Within HSE06 hybrid DFT, Mg on Hf's site next to Ti on Hf's site in HfO2 [Pca21] (charge -1, spin 1/2, about C1 symmetry, nucleus: O with 2 Hf at 2.00 to 2.08 Å and 1 Mg at 2.14 Å, 2.66 Å from the atom with the most spin) (remark: this charge is never the stable one; the electron may be partly the host's own) is found to have a principal ¹⁷O hyperfine value (smallest in size) of 0.05 MHz, a principal ¹⁷O hyperfine value (middle in size) of -0.16 MHz, a principal ¹⁷O hyperfine value (largest in size) of -21.1 MHz and a core-polarization part of the isotropic ¹⁷O hyperfine coupling of 5.67 MHz.